Calculated properties

Cd₄S₂SeTe in No. 156 by hybrid DFT (HSE06) => formation energy per atom -0.67 eV per atom
CsLi₂F₃ in No. 71 by r2SCAN+SOC => formation energy per atom -3.01 eV per atom
BaRh₂Cu in No. 166 by hybrid DFT (HSE06) => formation energy per atom -0.17 eV per atom
lithium metathioborate in No. 122 by DFT-LDA => formation energy per atom -0.95 eV per atom